crystal; symmetry; functional; volume [Å3/atom]
Ga2ZnAuCa; Imm2; r²SCAN; 20